Calculated properties

We ran PBE0-D4//rev-vdW-DF2 on solid Al(C8H11N2)2(Me) (C8H11N2 has SMILES CC(C)N=Cc1ccc[n-]1) (molecular crystal, sp. gr. P21/c, Z(primitive) = 8) (remark: the same calculation in rev-vdW-DF2 missed its lab check on differences between like compounds) and found that its electronic energy change on sublimation (no vibrational terms) is 123.6 kJ mol⁻¹, its enthalpy of sublimation at 298 K, estimated as the static sublimation energy minus 2RT is 118.7 kJ mol⁻¹ and its D4 dispersion correction to the static sublimation energy is 127.3 kJ mol⁻¹.
When the band of the C-C stretch of CH bonded to two C and Hf (mixed with the bend of CH bonded to two C and Hf; C-C stretch of CH3 bonded to C; the highest in wavenumber of 3 such; 2 modes per cell) at the reacting site after the step O-H* + Hf(MeCp)2Me(OMe) → O-Hf(MeCp)2Me* + MeOH on α-cristobalite SiO2(101) surface with 4.9 single silanol groups per nm² (slab model with a cell area of 1.6 nm²) is calculated with r²SCAN+rVV10 (remark: the product may have lower forms), the ⟨d⟩ of the stretching bonds is 1.418 Å, the bond-projected interatomic force constant in Cartesian coordinates is 28.4 eV/Å² and the participation of the named motion in the band is 43 %.
When the reaction O-H* + Ti(OEt)4 → O-Ti(OEt)3* + EtOH (first ligand exchange) on hydroxylated anatase TiO2(001) surface with a terminal OH density of 4.7 nm⁻² (1.28 nm² simulation cell) is calculated with ωB97M-V//r²SCAN+rVV10 (remark: r2SCAN+rVV10 missed its lab check on barriers; no saddle was found; other bonds change too; the barrier from the intact adsorbed state is unknown; the path ends above the lowest product, and the step's own rise may be far lower; the path is probably at a poor site), the overall kinetic barrier for reaction and desorption (largest cumulative climb between any state and a later one) is 0.61 eV.
We ran rev-vdW-DF2 on Ir(CH2CHCH2)(CO)3* → Ir(CO)3* + CH2CHCH2* on CO/Ir(111) (CO precoverage = 5.6 nm⁻²) (periodic surface cell of 1.61 square nanometres) (remark: this method missed its lab check on clean surfaces' barriers; the barrier may be far too high, as the path may not begin at the reactant's lowest pose) and found that its saddle-point energy with respect to the gaseous reactant is -2.08 eV and its ΔΔE_TS (covered − clean, each vs. gas phase) is 1.27 eV.